Simulation summary

formula; symmetry; system; method; remark; result
gaseous SnH2(NMe2)2; -; name: bis(dimethylamido)dihydridotin; B2GP-PLYP-D3(BJ)//ωB97X-D3(BJ); not checked against measurements; "ionization energy without geometry relaxation 7.89 eV; AIE 7.19 eV"
gas-phase dissociative electron attachment e⁻ + SiH3(iBu) → SiH3 + iBu⁻; -; -; PBE0-D3(BJ)//ωB97X-D3(BJ); not checked against measurements; E_th (thermochemical, 0 K) 3.53 eV
gas-phase dissociative ionization e⁻ + TiCpF → TiF⁺ + Cp + 2 e⁻; -; -; CCSD(T)//ωB97X-D3(BJ); not checked against measurements; E_th (thermochemical, 0 K) 11.62 eV
interstitial O2 molecule in 1:3:6 amorphous In-Ga-Zn oxide (ratio In:Ga:Zn); -; void-edge site that at charge 0 holds triplet O2 bound end-on to Zn, O–Zn = 2.43 Å, distal O not bonded to a metal, Fermi energy at the conduction band bottom, O2 gas as reference; HSE06; "a learned potential made the glass; not checked against measurements, and a related check on crystals missed; without dispersion; one site in one model"; "charged-state formation energy (q = 0) 1.01 eV; charged-state formation energy (q = -1) 0.06 eV; charged-state formation energy (q = -2) -0.24 eV"
gas-phase reaction AlMe2(NHMe) → AlMe2 + NHMe; -; -; ωB97M(2)//PBE0-D3(BJ); not checked against measurements; bond dissociation enthalpy, ΔH_298 430.7 kJ mol⁻¹
single Na atom on unsupported 1H-phase WSe2 monolayer with a W vacancy and three of the Se atoms bonded to it also missing, cut from the upper face; -; deposited from above, final relaxed position, 77 atoms in the periodic sheet; HSE06+rVV10 on r²SCAN+rVV10 geometries; -; "E_HOMO vs. vacuum level on the side with the atom -4.82 eV; ε_LUMO relative to E_vac on the atom's side -4.04 eV"
a-In–Ga–Zn–O with cation ratio In:Ga:Zn = 3:1:1; -; "In atom (with a share of the trapped electrons; neighbours O at 2.15, 2.15 and 2.38 Å; nearest metal In at 3.22 Å; 2.46 Å from the defect) at an O vacancy holding one H (charge -1; as H on metal; the missing O was bonded to 2 In and 1 Ga; nearest metals Ga at 1.9 Å, In at 2.2 Å, In at 2.5 Å, In at 3.5 Å and In at 3.7 Å)"; r2SCAN; "such values missed their lab check, which had only other elements; a learned potential made the glass; it may ionize in a larger cell; metals trap two of the electrons, and in HSE06 such forms are almost never as stable as charge +1; the sign means little, as η is near 1"; "¹¹⁵In quadrupolar coupling constant C_Q -277 MHz; electric-field-gradient (EFG) asymmetry η 1"
reaction Ru(cymene)* → Ru* + cymene* on Ru(10-11); -; cymene: p-cymene; RPBE//rev-vdW-DF2; this method puts whole depositions too far uphill; reaction energy for separately adsorbed reactants and products 0.36 eV
Cd substituting for B in free-standing single-layer h-BN; -; -; r²SCAN+rVV10; "depends on the cell's size; not checked against measurements"; formation energy when neutral (from hcp Cd and α-B) 8.45 eV
single Co atom on suspended single-layer 1H-MoSe2 with one V_Se in the top face; -; -; RPBE on r²SCAN+rVV10 geometries; the same calculation in r2SCAN+rVV10 missed its lab check; "binding strength at the deepest site, measured from the isolated atom (positive if bound) 3.19 eV; relative energy of the permeation transition state (reference: isolated atom) -0.92 eV; most favorable site energy, adatom on the perfect sheet as reference -1.61 eV; energy relative to an adatom on the pristine sheet at the transition state for passing through 0.66 eV"
amorphous Si3N4 with 4.3 NH2 and 4.3 NH per nm²; -; "reaction Ru(tmm)(CO)3 → RuC7H6O3(NH2)* (in which the surface's Si-N bond parts, with what it took from the surface in brackets; Ru(tmm)(CO)3 = tricarbonyl(trimethylenemethane)ruthenium), 1.16 nm² cell"; HSE06-D3(BJ)//r²SCAN+rVV10; "r2SCAN+rVV10 missed its lab check on barriers; its edge-sharing tetrahedra may be unusually reactive; one patch of a glass that a learned potential made; the slab has a lower form"; "reaction barrier from the adsorbed state 1.62 eV; apparent barrier (transition state vs. separated reactants) 0.86 eV"
3C-silicon carbide; F-43m; point defect O_C, 3C polytype, charge +1, spin 1/2, about Td symmetry, nucleus: C with 4 Si at 1.88 to 1.89 Å, 4.66 Å from the atom with the most spin, mean of 12 alike; r²SCAN on HSE06 geometries; the cell is far too small for this state; Voronoi spin population of the atom 0.004 electrons
sixth intermediate in the aqueous cleavage of the Si-N bond of Si(NH2)F2-NH2 (a cluster model of silicon nitride) by H3PO4; -; "3 further explicit waters, etchant at 1 mol/L, associative path; at this point: adduct"; ωB97M-V/SMD//B3LYP-D4; -; "Si(central)–N(leaving) Wiberg index 0.48; IAO charge on the central Si atom 1.89 e; IAO atomic charge on the departing N atom -0.77 e"
wurtzite AlN; P63mc; vacancy of Al next to interstitial H, charge -1, spin 1/2, about Cs symmetry, nucleus: N with 4 Al at 1.89 to 1.90 Å, 2.88 Å from the atom with the most spin; HSE06; the sign means little, as η is near 1; "¹⁴N NQCC 0.11 MHz; EFG asymmetry (V_xx − V_yy)/V_zz 0.98"
amorphous HfO2 film surface with an areal OH density of 6.7/nm²; -; "reaction C2H5* → C2H4 + H* at a full inhibitor layer of iodoethane (bound by EtI → C2H5* + I*; 1.7 per nm²), simulation cell cross-section 1.19 nm²"; transition-state theory on r²SCAN+rVV10; "this method missed its lab check on layers' densities and losses; one patch of a glass that a learned potential made"; lg(k_des/s⁻¹) for gaseous product desorption, T = 250 °C 11.3
gaseous AlBrI2; -; name: bromodiiodoaluminium; ωB97M-V//ωB97X-D3(BJ); -; "ΔE_relax (cation, neutral geometry → cation geometry) -0.49 eV; ΔE for anion relaxation from the neutral equilibrium structure -1.26 eV"
Si(100)-(2×1) surface with every surface dimer terminated by one F per atom; -; "etch step (*Si)GeF3 + F(g) → *Si• + GeF4(g) (F• breaking the last Ge-Si back bond, from the Ge side; once the site has reacted with 2 F2; Ge in place of the reacting Si atom), 1.18 nm^2 surface supercell"; rev-vdW-DF2//r²SCAN+rVV10; not checked against measurements; ΔE (separated reactants → separated products) -2.98 eV
gaseous Al(C5Me5)Me⁺; -; singlet, cation of: methyl(pentamethylcyclopentadienyl)aluminium; ωB97X-D3(BJ); -; "shortest Al–C bond length (central atom to ligand) 1.915 Å; longest Al(center)–C(ligand) distance 2.110 Å; C-Al-C5Me5 angle 180 degrees"
the second intermediate in the aqueous oxidation of the Ge-Si bond of Ge(OH)2F-SiH3 (a cluster model of SiGe) by HO2⁻; -; "3 further explicit waters, etchant at 1 mol/L, multistep oxidation; at this point: with the bond whole"; B3LYP-D4/C-PCM; -; internuclear distance of the scissile Ge–Si bond to the leaving group 2.460 Å
amorphous Ta2O5 film surface with an areal OH density of 4.7/nm²; -; reaction Mo(cht)(CO)3 → Mo(cht)(CO)2* + CO (Mo(cht)(CO)3 = tricarbonyl(cycloheptatriene)molybdenum), 1.27 nm² periodic slab, gas held at 10 Pa; transition-state theory on optB88-vdW//r²SCAN+rVV10; "not checked against measurements; one patch of a glass that a learned potential made; other bonds change too; the slab has a lower form"; "Arrhenius activation energy for product desorption into the gas phase at 250 °C 0.43 eV; lg(k_des/s⁻¹) for gaseous product desorption, T = 250 °C 11.2"
tetragonal (P42/nmc) Hf0.5Zr0.5O2 doped with 6.25 at.% Si (cation basis); -; -1% biaxial strain relative to the polar phase's (001) plane, lowest-energy orientation for this phase, one Hf15Zr15Si2O64 SQS cell; LDA; "the same calculation in r2SCAN+rVV10 missed its lab check; the monoclinic phase is strongly distorted; the tetragonal cell is distorted, and is tetragonal only on average"; E_rel (reference: monoclinic film) -7.5 meV per formula unit
Mg-doped rocksalt ZnO with 33.3% of the cation sites substituted; -; cell and ions relaxed to zero stress, single Zn32Mg16O48 SQS cell; PBEsol; not checked against measurements; unit-cell edge length a 4.248 Å
gas-phase dissociation InCl3(py) → InCl3 + pyridine; -; py: pyridine; ωB97M-V//ωB97X-D3(BJ); not checked against measurements; bond cleavage energy at 0 K 1.41 eV
gas-phase dissociation WMe6⁻ → WMe5 + CH3⁻; -; -; ωB97M-V//ωB97X-D3(BJ); not checked against measurements; dissociation energy D_0 3.12 eV